Formula & Symmetry & Case & Method & Remark & Result \\
\hline
Mo(110)-(2×1) with 0.5 ML of O in threefold hollow sites & - & Cl atom (bonded to Hf, and to Mo of the surface) of intact adsorbed HfCl4, surface coverage 0.89 nm⁻² & RPBE ΔSCF on r2SCAN+rVV10 geometries & its lab check passed, but had no case like this; at best metastable, as a reacted form is lower & binding energy Eb of the chlorine 2p3/2 level with respect to the Fermi energy after calibration to one experimental line 198.97 eV \\
oxygen vacancy near the a-SiO2/a-InGaZnO4 interface (model 2) & - & 1.8 Å into the amorphous SiO2 from interface 1, total charge 0, reaction: Si-Si + H2 → Si-H + H-Si & r2SCAN+rVV10 & one path at one site in one model; not checked against measurements & forward energy barrier 1.55 eV; reverse barrier 3.39 eV; EFS − EIS -1.84 eV \\
polycrystalline fcc Ir interconnect line with 2 nm of nonconducting liner & - & aspect ratio of 2, T = 295 K, totally diffuse walls, grain length matching line width & PBEsol + a Boltzmann-Landauer line model & not checked against measurements; some of the line model's inputs missed their lab checks & resistance per length, 10 nm wide trench 1670 Ω/μm; resistance per length, 15 nm wide trench 385 Ω/μm; resistance per length, 20 nm wide trench 156 Ω/μm; resistance per length, 50 nm wide trench 13.4 Ω/μm \\
(CH3)3CNH2 coadsorbed with EtCp on Ru(0001) (EtCp preadsorbed at 1.9 nm⁻²) & - & 1.59 nm² of surface per periodic cell & rev-vdW-DF2 & - & net adsorbate charge (Bader partitioning of the electron density) 0.06 e; work-function difference between the surface with and without the adsorbate -0.39 eV; upper end of the adsorbate's harmonic vibrational spectrum 3321 cm⁻¹ \\
polar Pca2₁ Hf0.5Zr0.5O2 containing Ga on 6.25% of cation sites together with compensating O-site vacancies on 1.56% of O sites & - & (001)-oriented film, ε = +1% (biaxial), one Hf15Zr15Ga2O63 special quasirandom structure, monodomain, x1 along the long cell axis, x3 along P referenced to fluorite & DFT-LDA & not checked against measurements & piezoelectric modulus d33,f of a laterally clamped film along the surface normal -4.22 pm/V \\
monoclinic (P21/c) ZrO2 with Mg on 3.12% of the cation sites and W on 3.12% of the cation sites & - & stress-free, one quasi-random Zr30MgWO64 cell & r2SCAN+rVV10 & - & effective coordination number of O 3.4; mean interatomic distance from O to its bonded neighbors 2.132 Å \\
rhombohedral LaAlO3 & R-3c & interstitial H, charge +1 & DFT (r2SCAN) & such values missed their lab check, which had only other elements & Al 2p XPS binding energy shift from the pristine host (initial-state approximation, one atom 2.0 Å away from the defect center) 0.36 eV; Al 2p XPS binding energy shift from the pristine host (initial-state approximation, one atom 2.4 Å away from the defect center) 0.22 eV; La 3d binding-energy shift from the defect-free crystal in the initial-state approximation (average of 2 atoms 2.4 Å from the defect center) 0.06 eV; initial-state La 3d ΔBE referenced to the defect-free host (1 atom, distance to defect center 3.3 Å, algebraic minimum over 2 nonequivalent sites at that distance) 0.16 eV; La 3d BE(defective) − BE(pristine), initial state only, single atom, higher-valued of 2 kinds of site at 3.3 Å from the defect centre 0.23 eV; Al 2p XPS binding energy shift from the pristine host (initial-state approximation, one atom 3.4 Å away from the defect center) 0.22 eV \\
alpha-quartz silicon(IV) oxide & - & Mg–F defect pair (Mg_Si–F_i), charge -2, spin 1/2, about C1 symmetry, nucleus: Mg with 4 O at 1.89 to 2.19 Å and 1 F at 2.09 Å, part of the defect, 2.19 Å from the atom with the most spin & DD-PBE0 on HSE06 geometries & - & magnesium-25 quadrupole coupling constant eQV_zz/h 12.9 MHz; atomic spin population (Voronoi partitioning) 0.002 electrons \\
the gas-phase dissociative ionization e⁻ + Si(SiH3)Cl2 → Si(SiH3)Cl⁺ + Cl + 2 e⁻ & - & - & ωB97M-V//ωB97X-D3(BJ) & not checked against measurements & Eth (thermochemical, 0 K) 11.61 eV \\
the gas-phase reaction RhCp(chd) + NH3 → Rh(NH2)(chd) + CpH & - & chd: 1,3-cyclohexadiene & transition-state theory on ωB97M-V & not checked against measurements; the saddle lies below the separated products; the barrier from the reactants' complex may be much higher & log10 k_eff (s⁻¹) per molecule at 100 Pa co-reactant pressure and 200 °C -16.7; log10 k_eff (s⁻¹) per molecule at 100 Pa co-reactant pressure and 300 °C -13.4; log10 k_eff (s⁻¹) per molecule at 100 Pa co-reactant pressure and 400 °C -11.1 \\
gaseous SnCl4(OH2) & - & name: aquatetrachlorotin & ωB97M-V//ωB97X-D3(BJ) & - & chlorine 3p content of the orbital containing the added electron in the fragmented negative ion 49 %; tin 5s content of the orbital containing the added electron in the fragmented negative ion 35 %; tin 5p content of the orbital containing the added electron in the fragmented negative ion 12 %; r.m.s. radius of the captured electron's orbital in the anion after dissociation 2.3 Å \\
zinc-blende GeSi & - & Mg substitutional on Si (MgSi), ordered structure, -2 charge state, electron-phonon scattering neglected & r2SCAN + T-matrix and Boltzmann transport & this method missed its lab check on dopants that give free carriers; the change in the bonds probably reaches beyond the atoms calculated; the real, disordered material conducts heat much less well & critical defect concentration for a 10% drop in κL at 300 K 2.9e+18 per cm³; critical defect concentration for a 50% drop in κL at 300 K 5e+19 per cm³ \\
corundum (aluminum(III) oxide) & - & Cu substitutional on Al (CuAl), charge -1, spin 1/2, about C1 symmetry, nucleus: O with 3 Al at 1.80 to 1.91 Å and 1 Cu at 2.16 Å, 2.16 Å from the atom with the most spin & r2SCAN on HSE06 geometries & in a test radical the isotropic part was over 25% off the all-electron value & isotropic part of the ¹⁷O hyperfine tensor -9.00 MHz; ¹⁷O axial hyperfine parameter b with A∥ = a + 2b -4.97 MHz \\
magnesium- and titanium-codoped wurtzite GaN, with 4.17% and 4.17% of cation sites occupied, respectively & - & cell and ions relaxed to zero stress, one Ga44Mg2Ti2N48 SQS cell, single ferroelectric domain & DFT (r2SCAN) & not checked against measurements & piezoelectric coefficient e33 0.79 C m⁻²; piezoelectric coefficient e31 -0.39 C m⁻²; piezoelectric coefficient e15 -0.26 C m⁻²; e31,f piezoelectric coefficient of a substrate-clamped film -0.60 C m⁻² \\
substitutional N on the Se site in freestanding 2H-MoSe2 monolayer & - & - & rev-vdW-DF2 & not checked against measurements & formation energy for charge state q = 0, with μ_Se from solid Se and the other species referenced to N2 gas 1.33 eV \\
amorphous InGaZnO4 & - & O atom (bonded to 1 In, 1 Ga and 1 Zn; 2.55 Å from the defect) at an O vacancy holding one H (charge -1; as H on metal; the missing O was bonded to 1 Ga and 2 Zn; nearest metals Zn at 1.9 Å, Ga at 2.0 Å, Zn at 2.1 Å, Ga at 2.6 Å and Zn at 2.9 Å) & DFT (r2SCAN) & such values missed their lab check; a learned potential made the glass; metals trap two of the electrons, and in HSE06 such forms are almost never as stable as charge +1; includes a lasting rearrangement of the glass & C_Q(¹⁷O) 4.64 MHz; asymmetry ηQ of the quadrupole coupling tensor 0.74 \\